Within derived from HSE06, and from the study of doping limits (r²SCAN+rVV10, against HSE06's band edges), MgKSb (P4/nmm) is found to have a width of the Fermi-level window between the doping limits of 2.64 eV.

Sn2Ba3 (P43212) was studied in hybrid DFT (HSE06), where its volume per atom equals 40 A^3/atom.

Within DFT (r2SCAN), huntite-type SmAl3B4O12 is found to have a modulus of elasticity in shear of 88 GPa and an elastic modulus of 231 GPa.

TlY4S2 (Cmcm) was studied in r²SCAN, Reuss's bound at 300 K, where its Reuss bulk modulus KR at room temperature (r2SCAN) equals 73.7 GPa.

rock-salt barium telluride (Fm-3m) was studied in HSE06 with spin-orbit coupling where it matters, averaged at 300 K, over all directions, where its ⟨mh*⟩ (HSE06) equals 0.53 m₀.

Ga3CuHf2 (Cm) was studied in DFT (r2SCAN), where its ρ equals 10.65 g/cc, its signed distance to the hull of all other phases (positive above) equals -4 meV per atom, its atomization energy per atom equals 4.68 eV/atom and its electronic density of states at the Fermi level N(EF) equals 0.33 per eV per atom.

Within HSE06+MBD-FI (on r²SCAN+U+rVV10's structures), népouite (nickel silicate hydroxide) (P31m) (scheme: MBD-FI, parts: layers) is found to have an exfoliation energy at the HSE06+MBD-FI level of 35.0 meV Å⁻².

NbLaSi (P4/nmm) was studied in DFT (r2SCAN), where its ρ equals 6.15 g/cc, its signed distance to the hull of all other phases (positive above) equals 25 meV per atom and its electronic density of states at the Fermi level N(EF) equals 0.49 per eV per atom.

Within DFT (r2SCAN), the (101) surface of Zr8C2N3 (C2/m) is found to have a surface formation energy of 2.1 J/m2.

Cd3HgTe4 (P-43m) was studied in r²SCAN+rVV10, where its ΔHf equals -0.4 eV/atom.

Within r²SCAN+rVV10, a (331)-oriented surface of Ga3Zr2 (Fdd2) is found to have a surface formation energy of 1.9 J/m2.

Within DFT (r2SCAN), Cr2GeO6 (P42/mnm) is found to have a ρ of 5.36 g/cc, a signed distance to the hull of all other phases (positive above) of 32 meV per atom and an atomization energy per atom of 5.13 eV/atom.

Within r²SCANh, Ga2InN3 (Cmc21) is found to have a calculated band gap of 2.1 eV.

CuSc3O (Pm-3m) was studied in r²SCAN+rVV10, where its ΔHf equals -1.4 eV/atom.

A neutral missing zinc atom (V_Zn) in Zn4TeSe3 (R3m) was studied in r²SCAN+rVV10, where its change in total supercell magnetisation on introducing a vacancy equals 0.00 Bohr magnetons.

Within DFT (r2SCAN), FeSc8V7O32 (P1) is found to have a modulus of elasticity in shear of 50 GPa and an elastic modulus of 136 GPa.